DFT results

## ordered Si0.75Ge0.25O2 (space group Immm, orthorhombic)
DFT (PBEsol) results
mean distance from Si to its 6 nearest neighbours: 1.794 Å